Calculated properties

DFT-r2SCAN gives rhodium tetrafluoride (Fdd2, orthorhombic) an rms vibrational amplitude of rhodium along a single axis at T = 298 K of 0.089 angstrom and an rms vibrational amplitude of fluorine along a single axis at T = 298 K of 0.122 angstrom.

DFT-r2SCAN predicts that Cd2OS (Cmc21) has an rms vibrational amplitude of cadmium along a single axis at T = 298 K of 0.124 angstrom, an rms vibrational amplitude of oxygen along a single axis at T = 298 K of 0.117 angstrom and an rms vibrational amplitude of sulfur along a single axis at T = 298 K of 0.121 angstrom.

DFT-r2SCAN gives Ti3VC4 (Cmmm) an rms vibrational amplitude of titanium along a single axis at T = 298 K of 0.051 angstrom, an rms vibrational amplitude of vanadium along a single axis at T = 298 K of 0.061 angstrom and an rms vibrational amplitude of carbon along a single axis at T = 298 K of 0.057 angstrom.

DFT-r2SCAN predicts that Cd$_{4}$BeS$_{5}$ (I-4, tetragonal) has an rms vibrational amplitude of cadmium along a single axis at T = 298 K of 0.122 angstrom, an rms vibrational amplitude of beryllium along a single axis at T = 298 K of 0.106 angstrom and an rms vibrational amplitude of sulfur along a single axis at T = 298 K of 0.105 angstrom.